Na11AgBiNb3O16 [Cm] by r²SCANh -> calculated band gap 2.61 eV
Co3(HPO3)2(OH)2 [R-3m] by r²SCAN+U+rVV10 -> shear modulus 15 GPa, Young's modulus 40 GPa